HISS run on Si-I, platinum on a lattice site complexed with tin on a lattice site, spin magnetic moments of 1 and 0 μB in charge states +1 and 0, respectively (remark: the spin is unsure; such values missed their lab check) finished: vertical emission energy for radiative capture of an electron by the defect in charge state +1 = 0.78 eV, vertical photoionization energy for electron emission from charge state 0 = 1.12 eV, Eem for hole capture at q = 0 (vertical, if radiative) = 0.30 eV, E_abs for hole photoemission to the valence band from q = +1 (vertical) = 0.64 eV
hybrid DFT (HSE06) run on low quartz (SiO2), platinum atom occupying a silicon lattice site, spin magnetic moments of 1 and 2 μB in charge states +1 and 0, respectively (remark: the spin is unsure; a lower electronic state was found; such energies were too low in their lab check) finished: vertical emission energy for radiative capture of an electron by the defect in charge state +1 = 5.02 eV, vertical photoionization energy for electron emission from charge state 0 = 7.48 eV, Eem for hole capture at q = 0 (vertical, if radiative) = 0.35 eV, E_abs for hole photoemission to the valence band from q = +1 (vertical) = 2.80 eV
DD-r2SCAN run on Ga1 In1 O4 Zn1 [P2/m], lithium atom occupying a zinc lattice site complexed with an indium vacancy defect, with an ordered cation distribution, In sublattice site surrounded by 6 O at 2.19 Å on average, net spin moment 2 μB when the charge is -2 and 1 μB when it is -3 (remark: one charge is never the lowest (negative U); the pair isn't bound at some charges; such values missed their lab check) finished: vertical emission energy for radiative capture of an electron by the defect in charge state -2 = 0.65 eV, vertical photoionization energy for electron emission from charge state -3 = 3.13 eV, Eem for hole capture at q = -3 (vertical, if radiative) = 0.96 eV, E_abs for hole photoemission to the valence band from q = -2 (vertical) = 3.43 eV
hybrid DFT (HSE06) run on β-Si3N4 [P63/m], selenium atom occupying a nitrogen lattice site, N site with 3 Si ligands, mean bond length 1.74 Å, net spin moment 1 μB when the charge is -2 and 0 μB when it is -3 (remark: it has rearranged away from the named sites; one charge is never the lowest (negative U); such energies were too low in their lab check) finished: vertical emission energy for radiative capture of an electron by the defect in charge state -2 = 0.30 eV, vertical photoionization energy for electron emission from charge state -3 = 2.71 eV, Eem for hole capture at q = -3 (vertical, if radiative) = 3.06 eV, E_abs for hole photoemission to the valence band from q = -2 (vertical) = 5.47 eV
DFT (r2SCAN) run on monoclinic HfO2 [P21/c], Sr on Hf's site next to interstitial H, net spin 1 μB at charge 0 and 0 μB at charge -1 (remark: one charge is never the lowest (negative U); such energies were too low in their lab check) finished: vertical emission energy for radiative capture of an electron by the defect in charge state 0 = 2.90 eV
hybrid DFT (HSE06) run on monoclinic ZrO2 [P21/c], interstitial F, net spin 2 μB at charge +1 and 1 μB at charge 0, in a metastable form at charge 0 (remark: the same atoms are lower as another defect; such energies were too low in their lab check) finished: vertical emission energy for radiative capture of an electron by the defect in charge state +1 = 3.07 eV
HISS run on zinc-blende SiGe [F-43m], Ta on Si's site, an ordered alloy, net spin 1 μB at charge 0 and 2 μB at charge -1 (remark: such values missed their lab check) finished: vertical emission energy for radiative capture of an electron by the defect in charge state 0 = 0.50 eV, vertical photoionization energy for electron emission from charge state -1 = 0.56 eV, Eem for hole capture at q = -1 (vertical, if radiative) = 0.79 eV, E_abs for hole photoemission to the valence band from q = 0 (vertical) = 0.86 eV
DFT (r2SCAN) run on wurtzite GaN, manganese atom occupying a gallium lattice site complexed with a gallium vacancy defect, spin magnetic moments of 4 and 5 μB in charge states +1 and 0, respectively (remark: the spin is unsure; a lower electronic state was found; such energies were too low in their lab check) finished: vertical emission energy for radiative capture of an electron by the defect in charge state +1 = 0.72 eV, vertical photoionization energy for electron emission from charge state 0 = 1.99 eV, Eem for hole capture at q = 0 (vertical, if radiative) = 0.38 eV, E_abs for hole photoemission to the valence band from q = +1 (vertical) = 1.64 eV
hybrid DFT (HSE06) run on Ge-I, mercury on a lattice site, spin magnetic moments of 1 and 0 μB in charge states -1 and -2, respectively (remark: such energies were too low in their lab check) finished: vertical emission energy for radiative capture of an electron by the defect in charge state -1 = 0.41 eV, vertical photoionization energy for electron emission from charge state -2 = 0.51 eV, Eem for hole capture at q = -2 (vertical, if radiative) = 0.28 eV, E_abs for hole photoemission to the valence band from q = -1 (vertical) = 0.38 eV
HISS run on 4H-SiC, silicon vacancy defect complexed with a silicon vacancy defect, both on k sites of Si, spin moment 2 μB in charge state 0 and 3 μB in charge state -1 (remark: the same atoms are lower as another defect; the spin is unsure; may be a broken-symmetry spin state; such values missed their lab check) finished: vertical emission energy for radiative capture of an electron by the defect in charge state 0 = 1.06 eV, vertical photoionization energy for electron emission from charge state -1 = 2.09 eV, Eem for hole capture at q = -1 (vertical, if radiative) = 1.59 eV, E_abs for hole photoemission to the valence band from q = 0 (vertical) = 2.62 eV
HISS run on wurtzite AlN [P63mc], Be on Al's site next to a vacancy of Al, net spin 2 μB at charge +2 and 1 μB at charge +1 (remark: the same atoms are lower as another defect; such values missed their lab check) finished: vertical emission energy for radiative capture of an electron by the defect in charge state +2 = 4.35 eV, vertical photoionization energy for electron emission from charge state +1 = 6.12 eV, Eem for hole capture at q = +1 (vertical, if radiative) = 0.49 eV, E_abs for hole photoemission to the valence band from q = +2 (vertical) = 2.26 eV
DFT (r2SCAN) run on ordered Hf0.5Zr0.5O2 [Pc], yttrium atom occupying a hafnium lattice site, spin magnetic moments of 1 and 0 μB in charge states 0 and -1, respectively (remark: the same atoms are lower as another defect; such energies were too low in their lab check) finished: vertical emission energy for radiative capture of an electron by the defect in charge state 0 = 3.46 eV
HISS run on monoclinic Ga2O3, carbon atom occupying an oxygen lattice site, O site with 3 Ga ligands, mean bond length 1.87 Å, net spin moment 1 μB when the charge is +1 and 0 μB when it is 0 (remark: one charge is never the lowest (negative U); the host also self-traps holes; such values missed their lab check) finished: Eem for hole capture at q = 0 (vertical, if radiative) = 1.11 eV, E_abs for hole photoemission to the valence band from q = +1 (vertical) = 4.24 eV
HISS run on c-In2O3, copper atom occupying an indium lattice site, In site, CN = 6 (O), d_avg = 2.19 Å, M = 2 μB (q = 0), 1 μB (q = -1), metastable at q = 0 (remark: such values missed their lab check) finished: vertical emission energy for radiative capture of an electron by the defect in charge state 0 = 0.99 eV, vertical photoionization energy for electron emission from charge state -1 = 3.07 eV
DD-r2SCAN run on zinc-blende GaAs [F-43m], Cr on Ga's site, net spin 3 μB at charge 0 and 4 μB at charge -1 (remark: such values missed their lab check) finished: vertical emission energy for radiative capture of an electron by the defect in charge state 0 = 0.47 eV, vertical photoionization energy for electron emission from charge state -1 = 0.73 eV, Eem for hole capture at q = -1 (vertical, if radiative) = 0.62 eV, E_abs for hole photoemission to the valence band from q = 0 (vertical) = 0.87 eV
HISS run on hexagonal La2O3 [P-3m1], vacancy of O, on the O site with 6 La neighbours at a mean 2.73 Å, net spin 1 μB at charge +1 and 0 μB at charge 0 (remark: the host also self-traps holes; such values missed their lab check) finished: Eem for hole capture at q = 0 (vertical, if radiative) = 4.01 eV, E_abs for hole photoemission to the valence band from q = +1 (vertical) = 5.37 eV